First-principles data

Calculations on the (10-14) surface plane of kutnohorite CaMn(CO3)2 (O termination above O and CaMnC2O2) with r2SCAN+U yield a moment within spheres of topmost atoms (Mn) of 4.21 μB.
Calculations on Al incorporated on the Mg sublattice in columbite-type MgNb2O6 with r2SCAN with HSE06 band edges (remark: further charges may be stable) yield an emission width at 300 K (hole capture at charge 0) of 0.66 eV.
Calculations on the (111) surface plane of A15 Ti3Ir (3 Ti termination above Ir) with r2SCAN yield a work function of 3.44 eV.
With r2SCAN with HSE06 band edges, we obtain for the H interstitial in V2WO8 [Cm, monoclinic] (remark: further charges may be stable) a unpaired electrons (charge +1) of 0.00 and a unpaired electrons (charge 0) of 1.
Calculations on the H interstitial in BiGaTe [Cm, monoclinic] with r2SCAN+rVV10 with HSE06 band edges yield a transition level above valence band (+1/-1) of 0.79 eV and a transition level below conduction band (+1/-1) of 0.70 eV.
With r2SCAN with HSE06 band edges, we obtain for a vacancy on the Zn sublattice in MgZn3S4 [I-42m, tetragonal] (site 4d at 0 0.5 0.25) an emission width at 300 K (electron capture at charge -1) of 0.40 eV.
With r2SCAN, we obtain for Hf migration by the interstitial mechanism in Al2O3 [R-3c] (corundum, charge +2) a migration barrier (along [0 0 1]) of 2.94 eV and a upper bound on the migration barrier (in all three dimensions) of 3.53 eV.
With HSE06, we obtain for Zr on La's site in LaTmO3 [Pnma] (remark: 4f levels left out) a transition level above valence band (+1/0) of 4.98 eV, a transition level below conduction band (+1/0) of 1.47 eV, a transition level above valence band (-2/-3) of 5.77 eV and a transition level below conduction band (-2/-3) of 0.68 eV.